First-principles data

TaN (space group P-62m), Ar migration by the interstitial mechanism, on the way Ar takes a site of N and pushes that atom out / DFT-r2SCAN (remark: not checked against measurements; the small cell strains the interstitial, raising its energy; the small cell strains the saddle, raising its energy; a lower path may have been missed) / migration energy Em along [001] excluding zero-point energy 3.33 eV / migration energy Em along [001] including zero-point energy 3.29 eV